Simulation summary

r2SCAN run on SrAgSF (P4/nmm, tetragonal) finished: λ (r2SCAN, electron doping of 0.05 e/atom) = 0.59, logarithmic moment ω_log of the r2SCAN Eliashberg spectral function at a doping level of 0.05 e⁻/atom = 9.7 meV, superconducting Tc from an anisotropic r2SCAN calculation with 0.05 extra electrons/atom = 2.3 K, superconducting critical temperature Tc with 0.05 added electrons per atom in r2SCAN = 2.3 K